Calculated properties

With harmonic transition-state theory on rev-vdW-DF2, we obtain for the reaction Ru(Me-amd)2(CO)2* → Ru(Me-amd)2(CO)* + CO* on Ru(10-15) precovered with 5.9 CH3 per nm² (1.69 nm² cell, Me-amd: N,N'-dimethylacetamidinate) (remark: this method missed its lab check on clean surfaces' barriers; the saddle has no imaginary mode on a rigid slab; the layer rearranges into a higher form than its reference, and a lower one may exist; the search may have missed a lower arrangement of the layer; may be too fast, as any rise to the separated fragments isn't counted) a log10 γ (reaction probability per gas-phase collision with the surface, no blocking by the layer, 300 °C) of -0.9.

Calculations on the elementary step WOF4* → WOF3* + F* on the Si termination of tetragonal WSi2(112) at 18.5 nm⁻² W precoverage (surface cell area 1.24 nm²) with harmonic transition-state theory on RPBE//rev-vdW-DF2 (remark: the layer is metastable; only an estimate, as no saddle converged; may be too fast, as any rise to the separated fragments isn't counted) yield a log10 of the reactive sticking probability at 300 °C of 0.0.

Calculations on the dissociation of adsorbed H2O2 into adsorbed OOH and H on PF3-precovered Ir(111) (2.9 PF3 per nm²) (surface cell area 1.03 nm²) with harmonic transition-state theory on r2SCAN+rVV10//rev-vdW-DF2 (remark: the same calculation in rev-vdW-DF2 missed its lab check on clean surfaces' barriers; any barrier to entering the layer is left out; may be too fast, as any rise to the separated fragments isn't counted; a reactant or product has no intact minimum; further bonds break past the saddle) yield a log10 γ (reaction probability per gas-phase collision with the surface, no blocking by the layer, 300 °C) of -0.6.

Calculations on Al(CH3)2Cl* ⟶ Al(CH3)Cl* + CH3* on Al/Co-terminated CoAl(110) with an Cl areal density of 6.6 atoms per nm² (surface cell area 0.91 nm²) with harmonic transition-state theory on rev-vdW-DF2 (remark: this method missed its lab check on clean surfaces' barriers; the program warned about an electronic state; the layer rearranges into a higher form than its reference, and a lower one may exist; any barrier to entering the layer is left out; may be too fast, as any rise to the separated fragments isn't counted) yield a log10 γ (reaction probability per gas-phase collision with the surface, no blocking by the layer, 300 °C) of -6.8.

With harmonic transition-state theory on r2SCAN+rVV10//rev-vdW-DF2, we obtain for the reaction AlH3(N(CH3)3)* → AlH3* + N(CH3)3* on Al-terminated θ-CuAl2(001) precovered with 3.3 (Cp) per nm² (surface cell area 1.83 nm²) (remark: the same calculation in rev-vdW-DF2 missed its lab check on clean surfaces' barriers; the barrier may be far too high, as the path may not begin at the reactant's lowest pose; the saddle has no imaginary mode on a rigid slab; the surface itself rearranges; the layer rearranges into a higher form than its reference, and a lower one may exist; the search may have missed a lower arrangement of the layer; any barrier to entering the layer is left out; may be too fast, as any rise to the separated fragments isn't counted) a log10 γ (reaction probability per gas-phase collision with the surface, no blocking by the layer, 300 °C) of -3.3.

Calculations on the reaction AlI3* → AlI2* + I* on Al/Ni-terminated NiAl(110) precovered with 1.2 iPr-dad per nm² (1.64 nm² cell, iPr-dad: 1,4-diisopropyl-1,4-diazabutadiene) with harmonic transition-state theory on r2SCAN+rVV10//rev-vdW-DF2 (remark: the same calculation in rev-vdW-DF2 missed its lab check on clean surfaces' barriers; an earlier saddle may be higher; may be too fast, as any rise to the separated fragments isn't counted) yield a log10 γ (reaction probability per gas-phase collision with the surface, no blocking by the layer, 300 °C) of 0.0.

Calculations on the surface reaction SiHCl3_ad → SiHCl2_ad + Cl_ad on Si-terminated NbSi2(10-12) in the presence of 16.3 coadsorbed F per nm² (surface cell area 1.53 nm²) with harmonic transition-state theory on rev-vdW-DF2 (remark: this method missed its lab check on clean surfaces' barriers; the layer has a lower arrangement that the search missed; the barrier may be too high, as the path starts above the reactants' lowest state; the surface itself rearranges; the layer rearranges into a higher form than its reference, and a lower one may exist; may include a further rebuilding of the surface) yield a log10 γ (reaction probability per gas-phase collision with the surface, no blocking by the layer, 300 °C) of -39.1.

With harmonic transition-state theory on rev-vdW-DF2, we obtain for the reaction MoO2(acac)2* → MoO2(acac)* + acac* on Mo(110) precovered with 1.1 acac per nm² (1.75 nm² cell, acac: acetylacetonate) (remark: this method missed its lab check on clean surfaces' barriers; the barrier may be far too high, as the path may not begin at the reactant's lowest pose; the search may have missed a lower arrangement of the layer; may be too fast, as any rise to the separated fragments isn't counted) a log10 γ (reaction probability per gas-phase collision with the surface, no blocking by the layer, 300 °C) of 0.0.

With harmonic transition-state theory on RPBE//rev-vdW-DF2, we obtain for the reaction MoCl5* → MoCl4* + Cl* on Si-terminated tetragonal MoSi2(112) precovered with 3.2 N(CH3)2 per nm² (1.24 nm² cell) (remark: may be too fast, as any rise to the separated fragments isn't counted) a log10 γ (reaction probability per gas-phase collision with the surface, no blocking by the layer, 300 °C) of -11.8.

Calculations on the reaction CoCp(CO)2* → CoCp(CO)* + CO* on Co/Si-terminated CoSi(100) precovered with 5.1 I per nm² (surface cell area 1.56 nm²) with harmonic transition-state theory on RPBE//rev-vdW-DF2 (remark: may be too fast, as any rise to the separated fragments isn't counted) yield a log10 γ (reaction probability per gas-phase collision with the surface, no blocking by the layer, 300 °C) of -29.3.

Calculations on the surface reaction N2H4(ads) → 2 NH2(ads) on Rh(111) with CO preadsorbed at a coverage of 9.9 nm⁻² (surface cell area 1.01 nm²) with harmonic transition-state theory on RPBE//rev-vdW-DF2 (remark: any barrier to entering the layer is left out) yield a log10 γ (reaction probability per gas-phase collision with the surface, no blocking by the layer, 300 °C) of -10.6.

With harmonic transition-state theory on RPBE//rev-vdW-DF2, we obtain for the reaction Al(CH3)2Cl* → Al(CH3)Cl* + CH3* on Al/Ir-terminated IrAl(110) precovered with 7.8 CH3 per nm² (1.02 nm² cell) (remark: the barrier may be too high, as the path starts above the reactants' lowest state; a structure isn't fully relaxed; may be too fast, as any rise to the separated fragments isn't counted) a log10 γ (reaction probability per gas-phase collision with the surface, no blocking by the layer, 300 °C) of -37.0.

Calculations on SiH3N(CH3)2* dissociating into SiH2N(CH3)2* and H* on Ni/Si-terminated NiSi (111) precovered with 1.9 1-dimethylamino-2-propoxide per square nanometre (1.54 nm² cell, dmap: 1-dimethylamino-2-propoxide) with harmonic transition-state theory on rev-vdW-DF2 (remark: this method missed its lab check on clean surfaces' barriers; the layer has a lower arrangement that the search missed; any barrier to entering the layer is left out; may be too fast, as any rise to the separated fragments isn't counted) yield a log10 γ (reaction probability per gas-phase collision with the surface, no blocking by the layer, 300 °C) of 0.0.

Calculations on the reaction Ni(CH2CHCH2)(Cp)* → Ni(CH2CHCH2)* + (Cp)* on Ni-terminated δ-Ni2Si(100) (axes b < a < c) precovered with 3.8 Cl per nm² (surface cell area 1.05 nm²) with harmonic transition-state theory on RPBE//rev-vdW-DF2 (remark: the layer rearranges into a higher form than its reference, and a lower one may exist; close to its periodic image, so may depend on the cell's size; DFT didn't follow the whole path; may be too fast, as any rise to the separated fragments isn't counted) yield a log10 γ (reaction probability per gas-phase collision with the surface, no blocking by the layer, 300 °C) of -11.6.

Calculations on the elementary step PtF6* → PtF5* + F* on the Cl-precovered (5.7 per nm²) Si-terminated PtSi(011) surface, axes b < a < c (surface cell area 1.58 nm²) with harmonic transition-state theory on r2SCAN+rVV10//rev-vdW-DF2 (remark: the same calculation in rev-vdW-DF2 missed its lab check on clean surfaces' barriers; the surface itself rearranges; the layer rearranges into a higher form than its reference, and a lower one may exist; any barrier to entering the layer is left out; no saddle, as the path falls straight to the products; may be too fast, as any rise to the separated fragments isn't counted; further bonds break past the saddle) yield a log10 γ (reaction probability per gas-phase collision with the surface, no blocking by the layer, 300 °C) of 0.0.

With harmonic transition-state theory on rev-vdW-DF2, we obtain for the reaction Ru(tmm)(CO)3* → Ru(CO)3* + tmm* on Al-terminated RuAl(100) precovered with 14.9 Al per nm² (1.61 nm² cell, tmm: trimethylenemethane) (remark: this method missed its lab check on clean surfaces' barriers; the barrier may be far too high, as the path may not begin at the reactant's lowest pose; the surface itself rearranges; the layer is metastable; the path may rise further; only an estimate, as no saddle converged; may be too fast, as any rise to the separated fragments isn't counted) a log10 of the reactive sticking probability at 300 °C of 0.0.

With harmonic transition-state theory on RPBE//rev-vdW-DF2, we obtain for the reaction RhCl(CO)2* → RhCl(CO)* + CO* on Si-terminated MnP-type RhSi(011) (axes b < a < c) precovered with 12.6 H per nm² (1.58 nm² cell) (remark: the barrier may be too high, as the path starts above the reactants' lowest state; the saddle has no imaginary mode on a rigid slab; the layer rearranges into a higher form than its reference, and a lower one may exist; may be too fast, as any rise to the separated fragments isn't counted) a log10 γ (reaction probability per gas-phase collision with the surface, no blocking by the layer, 300 °C) of -8.8.

With harmonic transition-state theory on optB88-vdW//rev-vdW-DF2, we obtain for the elementary step SiH3CH3* → SiH2CH3* + H* on Mo3Si(110) (Si termination) with PF3 pre-adsorbed at 3.7 per nm² (surface cell area 1.35 nm²) (remark: the same calculation in rev-vdW-DF2 missed its lab check on clean surfaces' barriers; the saddle has no imaginary mode on a rigid slab; the layer rearranges into a higher form than its reference, and a lower one may exist) a log10 γ (reaction probability per gas-phase collision with the surface, no blocking by the layer, 300 °C) of 0.0.

Calculations on the surface reaction TaF5_ad → TaF4_ad + F_ad on Si-terminated TaSi2(10-12) in the presence of 17.7 coadsorbed Ta per nm² (surface cell area 1.53 nm²) with harmonic transition-state theory on optB88-vdW//rev-vdW-DF2 (remark: the same calculation in rev-vdW-DF2 missed its lab check on clean surfaces' barriers; the layer has a lower arrangement that the search missed; the surface itself rearranges; a lower path, on which other bonds change too, may exist; may be too fast, as any rise to the separated fragments isn't counted) yield a log10 of the reactive sticking probability at 300 °C of 0.0.

With harmonic transition-state theory on optB88-vdW//rev-vdW-DF2, we obtain for the elementary step IrF6* → IrF5* + F* on the Cl-precovered (7.6 per nm²) Si-terminated IrSi(011) surface, axes b < a < c (surface cell area 1.57 nm²) (remark: the same calculation in rev-vdW-DF2 missed its lab check on clean surfaces' barriers; the barrier may be too high, as the path starts above the reactants' lowest state; the layer rearranges into a higher form than its reference, and a lower one may exist; any barrier to entering the layer is left out; the saddle is mainly another motion than the bond's breaking; may be too fast, as any rise to the separated fragments isn't counted) a log10 γ (reaction probability per gas-phase collision with the surface, no blocking by the layer, 300 °C) of 0.0.